DFT results

We ran DD-RSH-CAM on monoclinic Lu$_{2}$AlGaN$_{4}$ (lutetium aluminum gallium nitride) in #12 and found that its computed E$_{g}$ is 2.56 eV. We ran HSE on rhombohedral MnRu$_{2}$Sb (manganese ruthenium antimonide) in #166 and found that its computed E$_{g}$ is 0.00 eV.